First-principles data

wurtzite GaN in P63mc, Sc on Ga's site next to interstitial F, charge 0, spin 1/2, about Cs symmetry, nucleus: Ga with 4 N at 1.94 to 1.95 Å, 4.15 Å from the atom with the most spin, mean of 2 alike by PBEsol on HSE06 geometries (remark: this charge is never the stable one; the isotropic part lacks core polarization) → isotropic hyperfine parameter a(⁶⁹Ga) -2.25 MHz, dipolar hyperfine coupling T(⁶⁹Ga) (A∥ = A<sub>iso</sub> + 2T) 2.26 MHz
beta-gallium oxide in C2/m, #12, Ti<sub>Ga</sub>, charge 0, spin 1/2, on the Ga site with 6 O at a mean 2.00 Å, about Cs symmetry, nucleus: Ga with 4 O at 1.83 to 1.87 Å, 3.32 Å from the atom with the most spin by HSE06 hybrid DFT (remark: the isotropic part lacks core polarization) → isotropic hyperfine parameter a(⁶⁹Ga) 4.29 MHz, dipolar hyperfine coupling T(⁶⁹Ga) (A∥ = A<sub>iso</sub> + 2T) 0.58 MHz
zinc-blende gallium arsenide, Ga<sub>As</sub>–B<sub>Ga</sub>, charge -1, spin 1/2, about Cs symmetry, nucleus: Ga with 3 As at 2.46 to 2.52 Å and 1 Ga at 2.52 Å, 2.52 Å from the atom with the most spin, mean of 2 alike by PBEsol on HSE06 geometries (remark: the isotropic part lacks core polarization) → isotropic hyperfine parameter a(⁶⁹Ga) 421 MHz, dipolar hyperfine coupling T(⁶⁹Ga) (A∥ = A<sub>iso</sub> + 2T) 31.2 MHz
3C-gallium phosphide, Mg<sub>Ga</sub>–Mg<sub>Ga</sub>, charge -1, spin 1/2, about C2v symmetry, nucleus: Ga with 4 P at 2.33 to 2.37 Å, 4.47 Å from the atom with the most spin, mean of 4 alike by HSE06 hybrid DFT (remark: probably depends on the cell's size; the isotropic part lacks core polarization) → isotropic hyperfine parameter a(⁶⁹Ga) -19.6 MHz, dipolar hyperfine coupling T(⁶⁹Ga) (A∥ = A<sub>iso</sub> + 2T) -0.56 MHz